Calculated properties

MoNbReS₈W (Pmm2)
functional: PET-MAD-S 1.6 (machine-learned potential)
remark: doubtful: it includes the strain energy of another functional's geometry
energy relative to the composition-weighted average of W₂MoReS₈ and Nb₂MoReS₈ in their Pmm2 forms: -7.822 meV/atom